Within r2SCAN, BiCdFeSr (I4/mmm) is found to have a calculated band gap of 0.00 eV.